Simulation summary

Cl5Cs2Tl3 (100) (C2/m), 6.7 Å film; HSE06; ionization energy 5.92 eV
α-cristobalite SiO2 (P41212), (001) surface, 7.0 Å film; optB88-vdW; ionization energy 8.31 eV [measured: SiO2 (amorphous): ionisation energy = 9.4 eV]
GaAlSb2 (Pmn21), (100) surface, 4.3 Å film; HSEsol+SOC; ionization energy 5.59 eV
In2PSb, (110) surface slab, about 9 Å thick; HSE06; ionization energy 5.24 eV
β-CdO4U (010), 7.1 Å film; r²SCAN; ionization energy 7.10 eV
Cu2O2S2Sr2Zn (100) (I4/mmm), 4.0 Å film; GGA-PBEsol; ionization energy 2.12 eV
Pd2TeSe6 (P-31m), (11-20) surface, 10.1 Å film; HSE06; ionization energy 5.39 eV
Ag2SrTe2 (10-11) (P-3m1), 14.2 Å film; HSE06; ionization energy 4.76 eV
Bi3SbTe6 (010) (P21/m), 8.6 Å film; GGA-PBEsol; ionization energy 4.90 eV
Cd5S2Se3 (C2), (100) surface, 18.9 Å film; sX-LDA; ionization energy 6.33 eV
YSO (Cmce), (110) surface, 7.7 Å film; SCAN+rVV10; ionization energy 4.72 eV
alumina (001) (P21/c), 10.1 Å film; BLYP; ionization energy 7.25 eV
K2PbSSe (P21/m), (010) surface, 4.3 Å film; GGA-PBEsol; ionization energy 4.10 eV
NaP (P212121), (001) surface, 15.1 Å film; r²SCAN; ionization energy 2.58 eV
S4TeZr, nanosheet; GGA-PBEsol; ionization energy 6.03 eV
B4InSb5 (100) (Imm2), 3.7 Å film; r²SCAN; ionization energy 5.11 eV
InAl4PAs4 (Cm), (010) surface, 8.1 Å film; optB86b-vdW; ionization energy 5.49 eV
Cd3MgSeTe3 (11-20) (P3m1), 6.8 Å film; HSE06; ionization energy 6.10 eV
SnTe2Zn, nanosheet; HSE06 (remark: doubtful); ionization energy 6.19 eV
GdKS2 (11-20) (R-3m), 6.1 Å film; HSE06; ionization energy 4.70 eV
cobalt phosphoselenide (010) (Pca21), 11.1 Å film; TM; ionization energy 5.27 eV
PRbZn (11-20) (P63/mmc), 10.1 Å film; HSE06; ionization energy 3.93 eV
NaAgC2 (P4/mmm), (110) surface, 7.9 Å film; HSE06; ionization energy 6.17 eV
Ir2O2F3 (C2/c), (110) surface, 8.7 Å film; HSE06; ionization energy 6.16 eV